DFT results

crystal  space group  case  functional  remark  VBM depth below vacuum [eV]
Si  C2/m  (110) surface, 10.8 Å film, hydrogen-capped  PBEsol  -  5.29
NaMoF6(001) surface  Fm-3m  8.4 Å thick layer  r2SCAN  -  6.03
Rb2AgBiCl6 (rubidium silver bismuth chloride)  I4/m  (100) surface, 3.7 Å thick layer  HISS  -  6.59
MgCuAs(11-20) surface  P3m1  8.2 Å thick layer  r2SCAN+D3(BJ)-ATM  -  4.47
ordered AlP0.8As0.2(010) surface  Cm  3.9 Å thick layer  TM  -  6.02
Rb3OI(11-20) surface  P63/mmc  7.7 Å thick layer  r2SCAN  -  2.11
Ag3PTe4(100) surface  Pmn21  17.3 Å thick layer  SOGGA  -  4.51
delafossite ScCuO2(11-20) surface  R-3m  9.6 Å thick layer  r2SCAN  -  4.28
Sr2SnO2S2(010) surface  C2/m  7.6 Å thick layer  HSE06  -  5.40
CaPSe3(100) surface  P21/c  11.3 Å thick layer  HSE06  -  6.05
Ga5PAs3Sb(11-20) surface  R3m  6.1 Å thick layer  PBEsol  -  5.00
CaMgTaN3  P21/m  (100) surface, 11.5 Å film  r2SCAN  -  2.68
GeTe2 (germanium ditelluride)  C2/c  (001) surface, 17.2 Å thick layer  HSE12s  doubtful: this k-mesh is coarse for a metal  5.71
CsClF6  R-3  (11-20) surface, 11.8 Å film  HSEsol  -  8.70
ordered Ge0.2Si0.8(101) surface  I41/amd  11.5 Å thick hydrogen-passivated film  LAK  -  4.84
WMoO6  Pm  sheet, 1 layer  r2SCAN+rVV10  doubtful  9.16
Ag2ZnGeS4  Pmn21  (010) surface, 13.9 Å film  vdW-DF2  -  5.52
Mg2CdSe2Te(100) surface  Cmc21  6.5 Å thick layer  HSE06  -  6.34
CaInClBr2(110) surface  Cmcm  12.2 Å thick layer  r2SCAN  -  6.03
Mg2SiO4  Fddd  (010) surface, 11.6 Å film  HLE17  -  8.93
HfZrTiS6  Cm  ultrathin sheet, 2 layers thick  rev-vdW-DF2  -  6.34
InAl3P2Sb2(11-20) surface  R3m  4.2 Å thick layer  vdW-DF2  -  5.68
C3NH5Br  -  iodine atom occupying a bromine lattice site in a sheet, x_I = 25%  PBEsol  doubtful: the cell isn't fully relaxed  6.54
BaMnF4  Cmc21  (010) surface, 22.6 Å film  PBEsol  not the ground state  3.84
SrMnTeO6  P312  (11-20) surface, 7.6 Å film  r2SCAN+rVV10  -  6.19
LiBa2AlS4  P21/m  (001) surface, 15.6 Å film  PBEsol  -  4.13
HfS2 (hafnium disulphide)  -  titanium atom occupying a hafnium lattice site in a sheet, x_Ti = 11.1%  rev-vdW-DF2  -  6.64
LaBS3(100) surface  P21/m  20.1 Å thick layer  HSE06  -  6.12
Pb6Se5(010) surface  C2/m  12.6 Å thick layer  r2SCAN  -  4.42
ordered In0.5Al0.5P(110) surface  I-42d  8.0 Å thick layer  WC  -  5.49
barite (barium sulphate)  -  (100) surface, 4.4 Å thick layer  r2SCAN  -  6.92
ordered Mg0.5Zn0.5S(010) surface  Pmc21  13.5 Å thick layer  PBEsol  -  6.15